| compound | space group | system | functional | result |
|---|---|---|---|---|
| Ti₄Cu₃ | I4/mmm | - | EAM (force field) | polycrystalline shear modulus in the Voigt-Reuss-Hill approximation 34.76 GPa; Hill Young's modulus E_H 94.18 GPa; stiffness matrix element C11 116.5 GPa; stiffness matrix element C12 102.3 GPa; stiffness matrix element C13 100.4 GPa; stiffness matrix element C33 134.9 GPa |
| L21 VCo₂Sn | - | - | PET-OMat-S (machine-learned potential) | polycrystalline shear modulus in the Voigt-Reuss-Hill approximation 59.50 GPa; Hill Young's modulus E_H 159.9 GPa; stiffness matrix element C11 213.3 GPa; stiffness matrix element C12 149.7 GPa; stiffness matrix element C44 90.36 GPa; ν_VRH 0.344 |
| ordered Cd₀.₂₅Hg₀.₂₅Zn₀.₅Te | Aem2 | ordering with Cm symmetry, 62% of pairs unlike | MACE-MPA-0+D3(BJ) (machine-learned potential) | polycrystalline shear modulus in the Voigt-Reuss-Hill approximation 15.57 GPa; Hill Young's modulus E_H 42.03 GPa; maximum zone-centre vibrational frequency of the computational cell 180.8 cm^-1; energy measured from that of the Pm ordering with an unlike-pair fraction of 46% -1.974 meV per atom; ν_VRH 0.349; longitudinal sound speed in the polycrystalline material 3.283 km s⁻¹ |
| elpasolite Cs₂NaBiBr₆ | - | - | PET-MAD-S 1.6+D3(BJ) (machine-learned potential) | polycrystalline shear modulus in the Voigt-Reuss-Hill approximation 10.06 GPa; Hill Young's modulus E_H 25.54 GPa; stiffness matrix element C11 38.20 GPa; stiffness matrix element C12 8.56 GPa; stiffness matrix element C44 7.73 GPa; ν_VRH 0.269 |
| MgHgBeS₃ | P3m1 | - | PET-MAD-S 1.6+D3(BJ) (machine-learned potential) | polycrystalline shear modulus in the Voigt-Reuss-Hill approximation 21.06 GPa; Hill Young's modulus E_H 57.04 GPa; stiffness matrix element C11 86.64 GPa; stiffness matrix element C12 47.78 GPa; stiffness matrix element C13 45.93 GPa; stiffness matrix element C33 150.6 GPa |
| C6Cl6 | P21/c | - | rVV10 | polycrystalline shear modulus in the Voigt-Reuss-Hill approximation 6.59 GPa; Hill Young's modulus E_H 17.22 GPa; ν_VRH 0.306 |
| Hf2PtSi2 | C2/m | - | PET-OMat-S (machine-learned potential) | polycrystalline shear modulus in the Voigt-Reuss-Hill approximation 69.89 GPa; Hill Young's modulus E_H 184.0 GPa; ν_VRH 0.316; longitudinal sound speed in the polycrystalline material 4.655 km s⁻¹; transverse sound velocity v_t of the polycrystalline aggregate 2.414 km s⁻¹; Θ_D (elastic) 313.8 K |
| Hf2SnSSe5 | P3m1 | - | PET-OMAD-S+D3(BJ) (machine-learned potential) | polycrystalline shear modulus in the Voigt-Reuss-Hill approximation 28.31 GPa; Hill Young's modulus E_H 70.04 GPa; stiffness matrix element C11 117.8 GPa; stiffness matrix element C12 28.70 GPa; stiffness matrix element C13 18.31 GPa; stiffness matrix element C33 58.60 GPa |
| Ni₃Au | P6₃/mmc | - | MACE-MPA-0 (machine-learned potential) | polycrystalline shear modulus in the Voigt-Reuss-Hill approximation 56.09 GPa; Hill Young's modulus E_H 151.0 GPa; stiffness matrix element C11 240.4 GPa; stiffness matrix element C12 140.0 GPa; stiffness matrix element C13 108.5 GPa; stiffness matrix element C33 279.6 GPa |
| Zr2WTi2C5 | R-3m | R-3m order with 25% unlike pairs | PET-MAD-S 1.6 (machine-learned potential) | polycrystalline shear modulus in the Voigt-Reuss-Hill approximation 165.8 GPa; Hill Young's modulus E_H 404.4 GPa; stiffness matrix element C11 456.7 GPa; stiffness matrix element C12 131.8 GPa; stiffness matrix element C13 138.3 GPa; stiffness matrix element C33 433.3 GPa |
| LaV₂Si₂C | P4/mmm | - | MACE-MPA-0 (machine-learned potential) | polycrystalline shear modulus in the Voigt-Reuss-Hill approximation 88.47 GPa; Hill Young's modulus E_H 220.9 GPa; stiffness matrix element C11 284.1 GPa; stiffness matrix element C12 111.3 GPa; stiffness matrix element C13 78.13 GPa; stiffness matrix element C33 230.1 GPa |
| Sr₂Ca₂SbBiSe | I4mm | - | PET-MAD-S 1.6 (machine-learned potential) | polycrystalline shear modulus in the Voigt-Reuss-Hill approximation 25.49 GPa; Hill Young's modulus E_H 62.60 GPa; stiffness matrix element C11 94.98 GPa; stiffness matrix element C12 5.34 GPa; stiffness matrix element C13 13.12 GPa; stiffness matrix element C33 92.18 GPa |